We ran optB86b-vdW on YLuNi2In4 (space group Amm2) and found that its theoretical bandgap is 0.00 eV. We ran PET-OMat-S (machine-learned potential) on Pd_Cu (8-fold site) in Cu3Sr5 (space group Fmmm) (site fraction 1/12) and found that its substitution energy E_sub is -1.28 eV. We ran r²SCAN on a (110) slab of Ag2PtBa4 (space group C2/m) (slab thickness = 13.5 Å) and found that its mean nearest-neighbour distance is 3.012 angstrom, its separation of the film's two opposite outermost atomic planes is 12.55 angstrom and its minimum interatomic distance is 2.814 angstrom. We ran HSE06 on CoIrLa6 (space group R-3) and found that its average DOS within approximately ±0.2 eV of the Fermi level is 0.778 states/eV per atom. When ordered HgAl1.5Ga0.5Se2 (space group Cm) is calculated with AK13 (remark: doubtful), the electron effective mass is 0.53 m_e. We ran PBEsol on a (110) slab of BiIn2Te (space group Cmcm) (slab thickness = 9.1 Å) and found that its work function is 4.39 eV. When the (10-10) surface of ScNiSn (space group P-62m) (18.5 Å film) is calculated with r2SCAN+rVV10, the average DOS within approximately ±0.2 eV of the Fermi level is 0.485 states/eV per atom. When a 2D sheet of Cr2MnO8 (space group P-3) (number of layers: 1) is calculated with r²SCAN, the E_vac − E_VBM is 9.03 eV. When GaRu4V2Si (space group P4_2/mmc) is calculated with PBEsol, the average DOS within approximately ±0.4 eV of the Fermi level is 0.674 states/eV per atom, the spin polarization ratio near the Fermi energy is 5.13 %, the maximum local spin moment is 0.138 μ_B and the alloy formation enthalpy from the P42/mmc parent compounds VRu2Ga and VRu2Si is -17.19 meV per atom. We ran r²SCAN on Pb substituting for Ge in TiRh4Zn2Ge (space group P4/mmm) (1 in 4) and found that its unit-cell parameter a is 4.260 angstrom, its cell parameter along the c axis is 6.125 angstrom, its average bond length at the dopant site (8 nearest neighbors) is 2.695 angstrom and its relative variation of the volume per atom is 2.195 %. We ran r²SCAN on PtCa2O4 (space group Pbam) and found that its electron effective mass is 1.02 m_e. When ordered SnS1.5Te0.5 (space group P1) is calculated with r2SCAN+D3(BJ), the unit-cell parameter a is 3.754 angstrom, the unit-cell parameter b is 6.534 angstrom and the cell parameter along the c axis is 13.08 angstrom. We ran HSE06 on ordered Au2Sn0.5Si0.25Ge0.25Sb (space group C2/m) (remark: doubtful: the cell and its end members may not have kept one structure) and found that its alloy formation enthalpy from the Imma parent compounds Au4SnGeSb2 and Au4SnSiSb2 is 0.670 meV per atom. We ran PBEsol on Pb substituting for Ga in BaZn3Ga4 (space group P4/mmm) (1 in 16) and found that its average DOS within approximately ±0.4 eV of the Fermi level is 0.360 states/eV per atom. We ran HSE06 on the (10-10) surface of K2MnGeF6 (space group R-3) (3.5 Å film) and found that its net magnetization is 0.50 Bohr magnetons per atom. We ran PBEsol on Cs2HgF4 (space group I4/mmm) and found that its ΔEf is -2.21 eV atom⁻¹.